{"formula": "tetragonal PbTiO₃(100)/PtP₂(100) heterojunction", "xc": "r2SCAN+rVV10 with HSE06 band edges", "valence-band edge of PbTiO₃ above that of PtP₂ [eV]": -1.82, "conduction-band edge of PbTiO₃ above that of PtP₂ [eV]": -0.72}
{"formula": "P-4m2 AlInAs2(001) [zincblende (100)] on I-42d CdSnAs2(100), fit 4", "xc": "HSE", "remark": "not checked against measurements", "valence-band edge of AlInAs₂ above that of CdSnAs₂ [eV]": -0.29, "conduction-band edge of AlInAs₂ above that of CdSnAs₂ [eV]": 0.94}